Computed values

clean (110) surface of NiAl, surface Al atom (bonded to 6 Ni and 4 Al, and to In of the adsorbate; 0.1 Å below the adsorbate-free surface's top heavy atom; one of 2 alike) beside reacted InMe3 (split into C2H6In (on Al and Ni) and CH3 (on Al and Ni)), areal coverage of 1.08 per square nanometer by r2SCAN on r2SCAN+rVV10 geometries (remark: other products may be lower) → Bader charge of Al (ground state) 1.54 e, Bader charge of Al (with the core hole, counting its charge) -0.11 e
P21/c HfO2 with 6.25% of the cations replaced by In, charge-balanced by O vacancies at 1.56% site concentration, lattice-matched to the polar phase's (001) plane under +2% biaxial strain, own minimum-energy orientation, cation disorder from a single Hf30In2O63 SQS by r2SCAN+rVV10 → mean Bader charge of In 2.00 e, mean Bader charge of Hf 2.72 e, mean Bader charge of O -1.36 e
the reaction Ti(CH2)* → Ti* + CH2* on Si-terminated TiSi(210) (axes b < c < a) by RPBE//rev-vdW-DF2 (remark: this method puts whole depositions too far uphill) → reaction energy (each species adsorbed separately) 0.32 eV
amorphous GaZnO_x (Ga/Zn = 1/1), O atom (bonded to 1 Ga and 2 Zn; 3.81 Å from the defect) at interstitial H (charge -1; as a hydroxyl; nearest metals Ga at 2.5 Å, Ga at 2.5 Å, Zn at 2.5 Å, Zn at 2.6 Å and Zn at 2.8 Å) by r2SCAN (remark: such values missed their lab check; a learned potential made the glass; metals trap two of the electrons, and in HSE06 such forms are almost never as stable as charge +1; the sign means little, as η is near 1) → quadrupole coupling C_Q of ¹⁷O -4.57 MHz, field-gradient asymmetry η 1
initially bare Si(111), with adatoms and rest atoms (2×2), after adsorbing 3.9 H per nm², removal of one surface atom as SiH4(g), 1.53 nm² cell by rev-vdW-DF2//r2SCAN+rVV10 (remark: not checked against measurements; an upper bound) → removal energy (at the easiest site found, with any ligands taken from the surface) 4.65 eV
clean Mo(110), reaction MoCl5 → MoCl4* + Cl* at a full inhibitor layer of CF3COOH (bound by CF3COOH → C2OF3* + O* + ½ H2; 3.9 per nm²), less one molecule per cell,, A = 1.54 nm², P = 10 Pa by transition-state theory on optB88-vdW//r2SCAN+rVV10 (remark: not checked against measurements; from a constrained structure, not a true saddle; the inhibitors move aside, over an unknown barrier; with estimated vibrations) → Arrhenius activation energy of the reaction from the adsorbed state (400 °C) 0.30 eV, log10 of the rate constant of the reaction from the adsorbed state in s⁻¹ (400 °C) 11.0, log10 of the reverse rate constant in s⁻¹ (400 °C) 11.8, log10 of the forward rate per site in s⁻¹, ignoring the reverse reaction (400 °C) 4.1
amorphous In-Ga-Zn oxide (In:Ga:Zn = 5:1:3), O atom (bonded to 3 In and 1 Zn; 3.80 Å from the defect) at an O vacancy holding one H (charge +1; as H on metal; the missing O was bonded to 3 In and 1 Zn; nearest metals Zn at 1.6 Å, In at 2.1 Å, In at 2.6 Å, Zn at 3.0 Å and In at 3.0 Å) by r2SCAN (remark: such values missed their lab check; a learned potential made the glass) → quadrupole coupling C_Q of ¹⁷O 2.56 MHz, field-gradient asymmetry η 0.13
clean Cu(111), C atom (in CH3S; bonded to 3 H and S; one of 2 alike) of reacted Me2S2 (split into 2 × CH3S (on Cu)), areal coverage of 1.14 per square nanometer by r2SCAN ΔSCF on r2SCAN+rVV10 geometries (remark: not checked against measurements; other products may be lower) → core-level C 1s binding-energy shift (relative to C bonded to 3 H and S in gaseous Me2S2, after adding the adsorbate-free surface's work function) -1.71 eV, initial-state part of the C 1s shift (relative to C bonded to 3 H and S in gaseous Me2S2, after adding the adsorbate-free surface's work function) 0.71 eV, final-state (screening) part of the C 1s shift (relative to C bonded to 3 H and S in gaseous Me2S2, after adding the adsorbate-free surface's work function) -2.42 eV
SiBr2* → SiBr* + Br* on the Si-terminated tetragonal MoSi2(112) surface by RPBE//rev-vdW-DF2 → activation barrier from the adsorbed reactant 0.17 eV, energy of the transition state relative to the gas-phase reactant -1.24 eV
atomic O adsorbed on α-cristobalite SiO2(101) with 2.4 OSiMe3 and 2.4 OH per nm², coverage 0.61 per nm², reacted: CH3O (with CH3 from the surface, on Si) by HSE06-D3//r2SCAN+rVV10 (remark: not checked against measurements; one of several forms of this termination; other products may be lower) → reactive adsorption energy from the gas (negative if exothermic) -5.51 eV
AlN, C replacing N (C_N), charge +1, spin 1, about C1 symmetry, nucleus: Al with 3 N at 1.84 to 1.87 Å and 1 C at 2.04 Å, 2.04 Å from the atom with the most spin by r2SCAN on HSE06 geometries (remark: the isotropic part lacks core polarization) → isotropic ²⁷Al hyperfine coupling a -9.64 MHz, axial ²⁷Al hyperfine coupling b (A∥ = a + 2b) 5.89 MHz
the gas-phase dissociative electron attachment e⁻ + GaF3(CO) → GaF2(CO)⁻ (as loosely held pieces) + F by CCSD(T)//ωB97X-D3(BJ) (remark: not checked against measurements) → thermochemical threshold energy at 0 K 2.69 eV